Simulation summary

[rev-vdW-DF2] Al(CH₃)Cl₂_ads on molybdenum (111): shortest Al–Mo bond length between adsorbate and surface = 2.68 Å, shortest C–Mo bond length between adsorbate and surface = 2.27 Å, shortest Cl–Mo bond length between adsorbate and surface = 2.48 Å, Al–C bond distance in the adsorbate = 2.17 Å, r_max(C–H), adsorbate-internal bonds = 1.11 Å, r_max(Al–Cl), adsorbate-internal bonds = 2.37 Å